compound  symmetry  system  method  result
CuAl2-type Ta2Ni  I4/mcm  -  PBEsol+DMFT  largest persistent d-electron local moment in the paramagnet 0.032 Bohr magnetons; maximum instantaneous local moment of a d shell 1.083 Bohr magnetons; quasiparticle mass renormalization 1.052
TiNiCuAl  P-6m2, hexagonal  same cell size and shape as ZrNiCuAl  PBEsol+DMFT  largest persistent d-electron local moment in the paramagnet 0.254 Bohr magnetons; maximum instantaneous local moment of a d shell 1.658 Bohr magnetons; quasiparticle mass renormalization 1.251
CoPdNi4  P2/m, monoclinic  -  PBEsol+DMFT  largest persistent d-electron local moment in the paramagnet 1.660 Bohr magnetons; maximum instantaneous local moment of a d shell 1.891 Bohr magnetons
Zr2VN3  Amm2, orthorhombic  same cell size and shape as Nb2VN3  PBEsol+DMFT  largest persistent d-electron local moment in the paramagnet 0.260 Bohr magnetons; maximum instantaneous local moment of a d shell 1.686 Bohr magnetons; quasiparticle mass renormalization 1.176
BaSrCuO2Se  I4/mmm, tetragonal  -  PBEsol+DMFT  largest persistent d-electron local moment in the paramagnet 0.018 Bohr magnetons; maximum instantaneous local moment of a d shell 0.337 Bohr magnetons; quasiparticle mass renormalization 1.002
Co2Ni3Cu  P4/mmm, tetragonal  -  PBEsol+DMFT  largest persistent d-electron local moment in the paramagnet 1.107 Bohr magnetons; maximum instantaneous local moment of a d shell 1.692 Bohr magnetons; quasiparticle mass renormalization 2.572
PtNiGa  P63/mmc  -  PBEsol+DMFT  largest persistent d-electron local moment in the paramagnet 0.089 Bohr magnetons; maximum instantaneous local moment of a d shell 0.975 Bohr magnetons; quasiparticle mass renormalization 1.287
ScNiCoIn  F-43m, cubic  -  PBEsol+DMFT  largest persistent d-electron local moment in the paramagnet 0.677 Bohr magnetons; maximum instantaneous local moment of a d shell 1.514 Bohr magnetons; quasiparticle mass renormalization 2.022